{"formula": "the reaction Ti(CH3NCH2)(N(CH3)2)Cl2* → Ti(N(CH3)2)Cl2* + CH3NCH2* on Si-terminated C49-TiSi2(021) (axes a < c < b)", "xc": "optB88-vdW//rev-vdW-DF2", "remark": "this method puts whole depositions too far uphill", "ΔrE for separately adsorbed species [eV]": 0.17}
{"formula": "V_O–F complex near the a-HfO2/a-SiO2 interface", "case": "distance from interface 1 into the amorphous HfO2: 2.0 Å", "xc": "DFT-HSE06", "remark": "one site in one model; not checked against measurements", "F dissociation energy to interstitial F 4.7 Å into a-HfO2, EF at the CBM of a-HfO2 [eV]": -2.84}
{"formula": "glassy InGaZnO4", "case": "reaction In-O + HCl → In-Cl + H-O of one molecule with one In-O bond, a single bond of length 2.12 Å selected for low TS energy, target In bound to 6 O, departing O bound to 1 Zn plus 2 In at 116° and 138° from the bond", "xc": "r²SCAN on r²SCAN+rVV10 geometries", "remark": "the same calculation in r2SCAN+rVV10 missed its lab check on reaction energies; a learned potential made the glass; other bonds change too; the search is unsure in glasses with a metal; the molecule falls apart with no barrier", "reaction energy relative to the gas-phase molecule and the pristine glass (negative = exothermic) [eV]": -0.02}
{"formula": "the reaction Zr(CH3CH(CH2)CH3)Cp2Cl* → Zr(CH3C(CH2)CH3)Cp2Cl* + H* on Al-terminated D023-ZrAl3(110)", "xc": "RPBE//rev-vdW-DF2", "remark": "this method puts whole depositions too far uphill", "ΔrE for separately adsorbed species [eV]": 0.37}
{"formula": "B atom occupying an W site in amorphous W2C", "case": "averaged over sites", "xc": "RPBE on r²SCAN geometries", "remark": "not checked against measurements; a learned potential made the glass", "site-substitution energy against elemental bulk B and W [eV]": 0.90}
{"formula": "MoCl4 adsorbed on Al-precovered Mo(110) with 14.3 Al atoms per nm²", "case": "1.12 nm² surface supercell", "xc": "rev-vdW-DF2", "remark": "this method missed its lab check on clean surfaces; it may split as it lands", "adsorption energy, with more negative values meaning stronger binding [eV]": -3.60}
{"formula": "amorphous In-Ga-Zn-O (In:Ga:Zn = 2:3:1)", "case": "O vacancy holding one H (charge 0; as H on metal; the missing O was bonded to 2 In and 2 Ga; nearest metals Ga at 2.0 Å, In at 2.1 Å, Ga at 2.2 Å, In at 2.2 Å and Zn at 3.4 Å)", "xc": "DFT-r2SCAN", "remark": "not checked against measurements; a learned potential made the glass; it may ionize in a larger cell; this form is never the stable one in HSE06", "square root of the second central moment of the full EPR spectrum due to In, Ga and H hyperfine interactions [mT]": 396.9, "standard deviation of the full EPR spectrum due to In, Ga and H hyperfine splittings excluding the largest-contributing nucleus [mT]": 89.9, "spin participation ratio (as a fraction of a cell of about 170 atoms)": 0.051}
{"formula": "GaN (gallium nitride)", "case": "boron-lithium pair (B_{Ga}–Li_{i}), charge +1, Cs symmetry, local vibrational mode: the 7th highest of 9, in a phonon gap", "xc": "DFT-r2SCAN", "angle between the c axis and the displacement of the defect B atom [degrees]": 88}
{"formula": "3C-SiC", "case": "silicon-site silver, 3C polytype, charge -2, spin 1/2, about C3v symmetry, nucleus: Ag with 4 C at 2.15 to 2.16 Å, part of the defect, 2.16 Å from the atom with the most spin", "xc": "DD-PBE0 on HSE06 geometries", "spin density integrated over the atom's Voronoi cell [electrons]": 0.187}
{"formula": "Al3Sc", "sg": "Pm-3m", "case": "L12 structure, under a constant hydrostatic pressure of 4 GPa, in tension along [100], other stresses relaxed, stress and strain counted from the hydrostatic state", "xc": "DFT-r2SCAN", "remark": "past the first instability in r2SCAN", "true axial stress σt under 30% tensile strain [GPa]": 23.3, "true axial stress σt under 32.5% tensile strain [GPa]": 23.1, "true axial stress σt under 35% tensile strain [GPa]": 22.7}
{"formula": "β-Si3N4", "sg": "P63/m", "case": "Pd on Si's site, charge -1, spin 3/2, about Cs symmetry, nucleus: Si with 4 N at 1.68 to 1.74 Å, 3.09 Å from the atom with the most spin", "xc": "DFT-HSE06", "remark": "the ground state is unsure", "spin density integrated over the atom's Voronoi cell [electrons]": 0.014, "s-orbital spin population in the atom's PAW sphere [electrons]": -0.001, "p-projected spin magnetization within the atom's PAW sphere [electrons]": 0.002, "d-orbital spin population in the atom's PAW sphere [electrons]": 0.008}
{"formula": "single Pt adatom on a freestanding 1T-ZrS2 monolayer", "xc": "rev-vdW-DF2", "remark": "not checked against measurements", "E^f[D^0] with fcc Pt as the Pt reservoir [eV]": 0.95}
{"formula": "cubic diamond (C)", "case": "magnesium-silicon pair (Mg_{C}–Si_{C}), charge +1, spin 1/2, about Cs symmetry, nucleus: C with 4 C at 1.48 to 1.57 Å, 1.48 Å from the atom with the most spin, mean of 2 alike", "xc": "DFT-HSE06", "remark": "probably depends on the cell's size", "smallest-magnitude principal component of the carbon-13 HFC tensor [MHz]": -3.86, "¹³C hyperfine principal value A2 (intermediate in magnitude) [MHz]": -12.2, "¹³C hyperfine tensor eigenvalue with the largest absolute value [MHz]": -13.0, "core contribution to A_iso(¹³C) [MHz]": -1.79}
{"formula": "reaction Hf(cyclo[CCHCHCHCH])(Cp)* → Hf(Cp)* + cyclo[CCHCHCHCH]* on Hf/N-terminated HfN(100)", "xc": "harmonic transition-state theory on optB88-vdW//rev-vdW-DF2", "remark": "the same calculation in rev-vdW-DF2 missed its lab check on barriers; DFT didn't follow the whole path", "lg(k_fwd/s⁻¹) at 200 °C": -4.8, "lg(k_fwd/s⁻¹) at 300 °C": -1.8, "lg(k_fwd/s⁻¹) at 400 °C": 0.4, "base-10 logarithm of the per-site reverse rate constant in s⁻¹ at 300 °C and unit coverages": 8.0}
{"formula": "second intermediate that forms as the HF2⁻ ion splits the Si–N bond of an aqueous Si(NHSiH3)2(OH)-NHSiH3 cluster used to model Si3N4", "case": "3 further explicit waters, etchant at 1 mol/L, associative path; at this point: adduct", "xc": "B3LYP-D4/C-PCM", "internuclear distance of the scissile Si–N bond to the leaving group [Å]": 1.729, "angle between the newly bound group and the leaving group at the reaction center [degrees]": 91}
{"formula": "ScF3(100) surface at its five-coordinated site", "case": "reaction Sc(dmae)2* + F* → Sc vacancy + ScF(dmae)2(g) (dmae = 2-dimethylaminoethoxide) at a top Sc atom (originally bonded to 5 F), surface unit cell of 1.62 nm²", "xc": "r²SCAN+rVV10", "remark": "not checked against measurements; a state may be metastable; includes a rearrangement of the surface; the vacancy's form may be peculiar to r2SCAN+rVV10", "E_des of the etch product [eV]": 6.00}